Calculated properties

Q: What does r2SCAN give for TiNbSb (Pnma)?
A: The mean interband ε″ (800–2500 nm) is 39.

Q: What does r2SCAN give for CrB-type MnB?
A: The mean interband ε″ (800–2500 nm) is 34.

Task: estimate the r2SCAN result for Cu8ZnIn3 (R3m).
Answer: mean interband ε″ (800–2500 nm) 25

Task: estimate the r2SCAN result for Zr3PdAl3Ge2 (P-62m).
Answer: mean interband ε″ (800–2500 nm) 32

Q: What does r2SCAN give for TiNi2Pt (Cmcm)?
A: The mean interband ε″ (800–2500 nm) is 42.

Q: What does r2SCAN give for LaAuGe (P-6m2)?
A: The mean interband ε″ (800–2500 nm) is 24.

Q: What does r2SCAN give for Zr2InB2 (Cmmm)?
A: The mean interband ε″ (800–2500 nm) is 20.

Q: What does r2SCAN give for Mg2TiGa (P4/mmm)?
A: The mean interband ε″ (800–2500 nm) is 26.